| Formula | Space group | Theory | E_coh (AFQMC) [eV atom⁻¹] | Ratio of the correlation contribution to the total cohesive energy [%] | experiment |
|---|---|---|---|---|---|
| rhombohedral KH3F4 | No. 167 | AFQMC on cohesion (with the RPA's size correction) | 3.51 | 31 | - |
| zabuyelite (Li2CO3) | C2/c | AFQMC on cohesion (with the RPA's size correction) | 5.23 | 33 | - |
| orthorhombic Ca(HF2)2 | No. 70 | AFQMC on cohesion (with the RPA's size correction) | 4.21 | 27 | - |
| Ba3TeO4Cl2 | Amm2 | AFQMC on cohesion (with the RPA's size correction) | 4.71 | 39 | - |
| Cu2BeBr4 | I-42m | AFQMC on cohesion (with the RPA's size correction) | 3.14 | 35 | - |
| tetragonal CsAgH2 | No. 123 | AFQMC on cohesion (with the RPA's size correction) | 2.18 | 40 | - |
| theta-Al2O3 | - | AFQMC on cohesion (with the RPA's size correction) | 6.42 | 29 | Al2O3 (phase not stated): cohesive energy = 6.3883 eV per atom (atomization enthalpy from thermochemical formation enthalpies) |
| cubic CsRbO | No. 216 | AFQMC on cohesion (with the RPA's size correction) | 2.52 | 67 | - |
| rocksalt MgO | - | AFQMC on cohesion (with the RPA's size correction) | 5.18 | 30 | cohesive energy = 5.13 eV per atom (rocksalt) |
| AgCuS | Cmcm | AFQMC on cohesion (with the RPA's size correction) | 3.28 | 56 | - |
| orthorhombic LiBO2 | No. 36 | AFQMC on cohesion (with the RPA's size correction) | 5.88 | 27 | - |
| PbGeTeO6 | P312 | AFQMC on cohesion (with the RPA's size correction) | 4.37 | 55 | - |
| RbSrBrCl2 | P4/mbm | AFQMC on cohesion (with the RPA's size correction) | 3.82 | 22 | - |
| Si2(CN2)N2 | Aea2 | AFQMC on cohesion (with the RPA's size correction) | 5.93 | 37 | - |
| cubic CsNa2Sb | No. 225 | AFQMC on cohesion (with the RPA's size correction) | 1.96 | 57 | - |
| orthorhombic BeAlON | No. 29 | AFQMC on cohesion (with the RPA's size correction) | 5.91 | 29 | - |
| tetragonal KHF2 | - | AFQMC on cohesion (with the RPA's size correction) | 3.66 | 30 | - |
| akimotoite (MgSiO3) | No. 148 | AFQMC on cohesion (with the RPA's size correction) | 5.94 | 32 | - |
| LiAlO2 | I41/amd | AFQMC on cohesion (with the RPA's size correction) | 5.68 | 30 | - |
| orthorhombic BeSiN2 | No. 26 | AFQMC on cohesion (with the RPA's size correction) | 5.91 | 33 | - |
| triclinic TlAgF6 | No. 2 | AFQMC on cohesion (with the RPA's size correction) | 2.65 | 56 | - |
| cubic Na3AlH6 | - | AFQMC on cohesion (with the RPA's size correction) | 2.34 | 28 | - |
| hexagonal SrBe3O4 | No. 190 | AFQMC on cohesion (with the RPA's size correction) | 5.93 | 26 | - |
| rhombohedral CaCN2 | No. 166 | AFQMC on cohesion (with the RPA's size correction) | 5.71 | 36 | - |